Calculated properties

r2SCAN predicts that La3Rh2Sn4 [C2/m] has a ρλ product along the least favorable axis of 52.2 ×10⁻¹⁶ Ω m².

r²SCAN+U+rVV10 predicts that TlMn2InCl6 [C2/c] has a Tl 6s orbital occupancy per atom of 2.0, an occupied Tl 6s band center relative to the valence band maximum of -3.60 eV, a Tl 6p orbital occupancy per atom of 0.8, a Mn 3d orbital occupancy per atom of 5.2, an occupied Mn 3d band center relative to the valence band maximum of -3.52 eV and an In 5s orbital occupancy per atom of 1.9.

r2SCAN gives Mg3CoPd12 [P4/mmm] an atomic volume of 15 Å3/atom.

r2SCAN predicts that VNb5Sb2 [P-4m2] has a Sb 5p orbital occupancy per atom of 3.4 and a centre of gravity of the occupied Sb 5p states with respect to the Fermi energy of -4.23 eV.